Calculated properties

PBEsol, harmonic predicts that BeTe4Zn3 (P-43m, no. 215) (element: Te) has a single-axis r.m.s. vibration amplitude of tellurium at 298 K calculated with the PBEsol functional of 0.1019 Å.

PBEsol, harmonic predicts that NiAs-type ScTe (P63/mmc) (element: Te) has a single-axis r.m.s. vibration amplitude of tellurium at 298 K calculated with the PBEsol functional of 0.0904 Å.

PBEsol, harmonic predicts that Cu3TaTe4 (P-43m) (element: Te) has a single-axis r.m.s. vibration amplitude of tellurium at 298 K calculated with the PBEsol functional of 0.1041 Å.